Ta₆ReAu in Pm-3 | DFT-r2SCAN | density 17.52 g/cm³ | energy above competing phases 26 meV/atom | cohesive energy 7.53 eV/atom | states at Fermi level 0.62 per eV per atom
SrRu₂O₄ in I4₁/amd | DFT-r2SCAN | density 5.73 g/cm³ | energy above competing phases 78 meV/atom | cohesive energy 5.32 eV/atom
MnFe₂IrO₆ in P-1 | r²SCAN+U | density 6.88 g/cm³ | energy above competing phases 97 meV/atom
CuW₂O₆ in P-1 | DFT-r2SCAN | density 7.24 g/cm³ | energy above competing phases 42 meV/atom | cohesive energy 6.11 eV/atom | states at Fermi level 0.10 per eV per atom
In₂TeS₅ in P-1 | r²SCAN+rVV10 | density 4.51 g/cm³ | energy above competing phases 48 meV/atom | cohesive energy 3.33 eV/atom
Ag₂CdGeO₄ in Pbcn | DFT-r2SCAN | density 7.28 g/cm³ | energy above competing phases 1 meV/atom | cohesive energy 3.85 eV/atom
FeInHf2O6 in P21/c | r²SCAN+U | density 8.09 g/cm³ | energy above competing phases 76 meV/atom
W₄S₉ in Amm2, no spin | r²SCAN+rVV10 | density 6.71 g/cm³ | cohesive energy 5.45 eV/atom | states at Fermi level 0.104 per eV per atom
Ba₃CaGeN₄ in P2₁2₁2₁ | DFT-r2SCAN | density 5.17 g/cm³ | energy above competing phases 0 meV/atom | cohesive energy 4.25 eV/atom
Sb2B4O8(C2O4) in P21/c | r²SCAN+rVV10 | density 3.24 g/cm³ | energy above competing phases 86 meV/atom | cohesive energy 5.92 eV/atom
ErFeZn₂ in Cmm2 | DFT-r2SCAN | density 8.40 g/cm³ | energy above competing phases 60 meV/atom | states at Fermi level 0.54 per eV per atom
Ba₂Au in P4/nmm | DFT-r2SCAN | density 5.39 g/cm³ | cohesive energy 3.03 eV/atom | states at Fermi level 0.669 per eV per atom